## La4Ni3Ge (space group Pmm2)
DFT-r2SCAN results
interband ε_2 at 0.5 eV: 62
interband ε_2 at 0.75 eV: 44
interband ε_2 at 1 eV: 31
interband ε_2 at 1.25 eV: 27
interband ε_2 at 1.5 eV: 24
interband ε_2 at 2 eV: 22

## NbNiSe5 (space group Cmcm)
r2SCAN+rVV10 results
interband ε_2 at 3 eV: 9.2
interband ε_2 at 5 eV: 7.9

## MnCoRuSn (space group F-43m)
DFT-r2SCAN results
interband ε_2 at 3 eV: 20
interband ε_2 at 5 eV: 9.3

## La2RhAuZn (space group P21/m)
DFT-r2SCAN results
interband ε_2 at 0.5 eV: 97
interband ε_2 at 0.75 eV: 53
interband ε_2 at 1 eV: 37
interband ε_2 at 1.25 eV: 25
interband ε_2 at 1.5 eV: 21
interband ε_2 at 2 eV: 15

## Sc5Mg4Al (space group P4/mmm)
DFT-r2SCAN results
interband ε_2 at 0.5 eV: 44
interband ε_2 at 0.75 eV: 26
interband ε_2 at 1 eV: 24
interband ε_2 at 1.25 eV: 27
interband ε_2 at 1.5 eV: 23
interband ε_2 at 2 eV: 19

## Ag3ZnGa6 (space group P-3m1)
DFT-r2SCAN results
interband ε_2 at 0.5 eV: 156
interband ε_2 at 0.75 eV: 89
interband ε_2 at 1 eV: 75
interband ε_2 at 1.25 eV: 55
interband ε_2 at 1.5 eV: 34
interband ε_2 at 2 eV: 23

## FeCo2 (space group P-3m1)
DFT-r2SCAN results
interband ε_2 at 0.5 eV: 23
interband ε_2 at 0.75 eV: 12
interband ε_2 at 1 eV: 14
interband ε_2 at 1.25 eV: 9.6
interband ε_2 at 1.5 eV: 13
interband ε_2 at 2 eV: 17

## EuMnNH2 (space group P4/mmm)
DFT-r2SCAN results
interband ε_2 at 0.5 eV: 44
interband ε_2 at 0.75 eV: 18
interband ε_2 at 1 eV: 14
interband ε_2 at 1.25 eV: 11
interband ε_2 at 1.5 eV: 9.7
interband ε_2 at 2 eV: 8.1